Calculated properties

Cu3GeSe3S (Cm, No. 8); r2SCAN; C46: -0.2 GPa
Tutton salt K2Co(SO4)2·6H2O; r²SCAN+U; C46: -0.2 GPa